Within transition-state theory on r²SCAN+rVV10, the reaction HfCl4 → HfCl4* (between the inhibitors) at a full inhibitor layer of butyltrihydroxysilane (bound by Si(nBu)(OH)3 → SiC4H11O3* + ½ H2; 5.1 per nm²), less one molecule per cell, on bare Ru(0001) surface (1.57 nm² cell, gas at 10 Pa) (remark: not checked against measurements; from a constrained structure, not a true saddle; the reference layer relaxed to a lower form; the top may be a constrained point on the way into the layer; with estimated vibrations) is found to have an Arrhenius activation energy Ea with the adsorbed state as initial state, T = 250 °C of 0.57 eV, a log10 of the prefactor of the reaction from the adsorbed state in s⁻¹ at 250 °C of 12.4, a lg(k/s⁻¹) for the reaction starting from the adsorbed state, 250 °C of 6.8, a log10 of the reverse rate constant in s⁻¹ at 250 °C of -6.8 and a log10 of the fraction of impinging molecules that react at 250 °C of -6.2.
The reaction Ru(tmm)(CO)3 → Ru(tmm)(CO)2* + CO* (Ru(tmm)(CO)3 = tricarbonyl(trimethylenemethane)ruthenium) at a full inhibitor layer of butanethiol (bound by BuSH → C4H9S* + ½ H2; 5.9 per nm²) on bare Cu(100) (1.01 nm² cell, gas at 10 Pa) was studied in transition-state theory on rev-vdW-DF2//r²SCAN+rVV10 (remark: not checked against measurements; a higher saddle may lie on the way; a surface atom is drawn up, over an unknown barrier; an unconfirmed saddle; with estimated vibrations), where its Arrhenius activation energy Ea with the adsorbed state as initial state, T = 250 °C equals 2.83 eV, its lg(k/s⁻¹) for the reaction starting from the adsorbed state, 250 °C equals -14.5 and its log10 of the one-way (forward) rate per site in s⁻¹ at 250 °C, with no reverse reaction equals -26.2.
The reaction [C2H6N]* + Ru(acac)2(CO)2 → [C2H6N]Ru(acac)2(CO)* + CO (Ru(acac)2(CO)2 = bis(acetylacetonato)dicarbonylruthenium) at a full inhibitor layer of bis(dimethylamino)dimethylsilane (bound by SiMe2(NMe2)2 → SiC4H12N* + C2H6N*; 1.1 per nm²) on bare TiN(100) slab (1.78 nm² cell, gas at 10 Pa) was studied in transition-state theory on r²SCAN+rVV10 (remark: not checked against measurements; a structure isn't fully relaxed; from a constrained structure, not a true saddle; the true top may be higher; with estimated vibrations), where its Arrhenius activation energy Ea with the adsorbed state as initial state, T = 250 °C equals 2.38 eV, its log10 of the prefactor of the reaction from the adsorbed state in s⁻¹ at 250 °C equals 13.1, its lg(k/s⁻¹) for the reaction starting from the adsorbed state, 250 °C equals -9.8 and its log10 of the fraction of impinging molecules that react at 250 °C equals -20.6.
The reaction Hf(NMe2)4 → HfC8H24N4(H)* (in which the surface's O-H bond parts, with what it took from the surface in brackets; Hf(NMe2)4 = tetrakis(dimethylamido)hafnium) at a full inhibitor layer of 1-hexyne (bound by BuCCH + OH* → C6H9* + H2O; 5.0 per nm²), less one molecule per cell, on amorphous HfO2 with 6.7 OH per nm² (1.19 nm² cell, gas at 10 Pa) was studied in transition-state theory on r²SCAN+rVV10 (remark: not checked against measurements; from a constrained structure, not a true saddle; one patch of a glass that a learned potential made; the top may be a constrained point on the way into the layer; with estimated vibrations), where its Arrhenius activation energy Ea with the adsorbed state as initial state, T = 250 °C equals 0.31 eV, its log10 of the prefactor of the reaction from the adsorbed state in s⁻¹ at 250 °C equals 7.5, its lg(k/s⁻¹) for the reaction starting from the adsorbed state, 250 °C equals 4.5, its log10 of the reverse rate constant in s⁻¹ at 250 °C equals 9.3 and its log10 of the one-way (forward) rate per site in s⁻¹ at 250 °C, with no reverse reaction equals -3.6.
The reaction HfCl4 → HfCl3* + Cl* at a full inhibitor layer of (3-aminopropyl)triethoxysilane (bound by APTES → SiC7H18NO2* + C2H5O*; 1.3 per nm²) on bare W(110) (1.48 nm² cell, gas at 10 Pa) was studied in transition-state theory on rev-vdW-DF2//r²SCAN+rVV10 (remark: not checked against measurements; from a constrained structure, not a true saddle; the inhibitors move aside, over an unknown barrier; the reference layer relaxed to a lower form; the top may be a constrained point on the way into the layer; with estimated vibrations), where its Arrhenius activation energy Ea with the adsorbed state as initial state, T = 250 °C equals 0.62 eV, its lg(k/s⁻¹) for the reaction starting from the adsorbed state, 250 °C equals 5.6, its log10 of the reverse rate constant in s⁻¹ at 250 °C equals -0.7 and its log10 of the one-way (forward) rate per site in s⁻¹ at 250 °C, with no reverse reaction equals -3.5.
The reaction HfCp(OMe)3 → C8H13HfO3* + H* (by C-H scission, on the surface's metal atoms; HfCp(OMe)3 = (cyclopentadienyl)trimethoxohafnium) on bare cubic TaN(100), distorted (1.54 nm² cell, gas at 10 Pa) was studied in transition-state theory on r²SCAN+rVV10 (remark: this method missed its lab check on sticking probabilities; a structure isn't fully relaxed; the ideal slab's distortion is peculiar to this cell; with estimated vibrations), where its Arrhenius activation energy Ea with the adsorbed state as initial state, T = 250 °C equals 1.18 eV, its log10 of the prefactor of the reaction from the adsorbed state in s⁻¹ at 250 °C equals 12.8, its lg(k/s⁻¹) for the reaction starting from the adsorbed state, 250 °C equals 1.5 and its log10 of the fraction of impinging molecules that react at 250 °C equals 0.0.
Within transition-state theory on ωB97M-V//r²SCAN+rVV10, the reaction O-H* + HfCl4 → O-HfCl3* + HCl at a full inhibitor layer of (dimethylamino)trimethylsilane (bound by SiMe3(NMe2) → SiC3H9* + C2H6N*; 0.7 per nm²) on amorphous SiO2 dried to 1.4 free OH per nm², with strained Si atoms exposed (1.45 nm² cell, gas at 10 Pa) (remark: not checked against measurements; one patch of a glass that a learned potential made; the slab has a lower form; with estimated vibrations) is found to have an Arrhenius activation energy Ea with the adsorbed state as initial state, T = 250 °C of 0.69 eV, a lg(k/s⁻¹) for the reaction starting from the adsorbed state, 250 °C of 7.1, a log10 of the reverse rate constant in s⁻¹ at 250 °C of 9.0 and a log10 of the fraction of impinging molecules that react at 250 °C of -1.4.
Within transition-state theory on ωB97M-V//r²SCAN+rVV10, the reaction Si-H* + Hf(NEtMe)4 → Si-Hf(NEtMe)3* + HNEtMe (Hf(NEtMe)4 = tetrakis(ethylmethylamido)hafnium) on hydrogen-terminated silicon (110) surface with one H atom on each topmost Si (1.25 nm² cell, gas at 10 Pa) (remark: r2SCAN+rVV10 missed its lab check on sticking probabilities; a higher saddle may lie on the way; crowded by its periodic images) is found to have an Arrhenius activation energy Ea with the adsorbed state as initial state, T = 250 °C of 0.95 eV and a lg(k/s⁻¹) for the reaction starting from the adsorbed state, 250 °C of 3.2.
Within transition-state theory on rev-vdW-DF2//r²SCAN+rVV10, the reaction Ru(tmm)(CO)3 → Ru(tmm)(CO)2* + CO (Ru(tmm)(CO)3 = tricarbonyl(trimethylenemethane)ruthenium) at a full inhibitor layer of pinacolborane (bound by HBpin + H* → BC6H12O2* + H2; 1.7 per nm²), less one molecule per cell, on amorphous Si3N4 with 4.3 NH2 and 4.3 NH per nm² (1.16 nm² cell, gas at 10 Pa) (remark: not checked against measurements; an unconfirmed saddle; its edge-sharing tetrahedra may be unusually reactive; one patch of a glass that a learned potential made; the slab has a lower form; with estimated vibrations) is found to have an Arrhenius activation energy Ea with the adsorbed state as initial state, T = 250 °C of 1.61 eV, a lg(k/s⁻¹) for the reaction starting from the adsorbed state, 250 °C of -1.9, a log10 of the reverse rate constant in s⁻¹ at 250 °C of 4.6 and a log10 of the fraction of impinging molecules that react at 250 °C of -14.2.